Simulation summary

According to GGA-PBE, In3Na5O4 (Cmmm) has a theoretical density of 4.073 g cm⁻³, an average nearest-neighbor distance of 2.283 Å, a unit-cell edge length a of 6.845 Å, a lattice parameter b of 9.022 Å, a c-axis length of 6.911 Å and an average Na-site bond length (2 nearest neighbors) of 2.417 Å.